DFT results

With rev-vdW-DF2, we obtain for solid Fe2(C4H8S2)(CO)6 (C4H8S2 has SMILES CCC([S-])C[S-]) (molecular crystal in P-1 with Z = 4 in the primitive cell, ordered approximant of a disordered structure) a shortest non-bonded Fe...O distance between molecules of 4.03 Å.